Simulation summary

hexagonal Ti2PtAuIn2 (P-6m2) | vdW-DF | atomic volume 19 Å³/atom
tetragonal Sr2AuAg (P4/mmm) | DFT (r2SCAN) | E_f -0.5 eV atom⁻¹
monoclinic WNb5 (C2/m) | DFT (r2SCAN) | atomic volume 18 Å³/atom
In4Al3N7 (R3m) | DFT-PBEsol | atomic volume 13 Å³/atom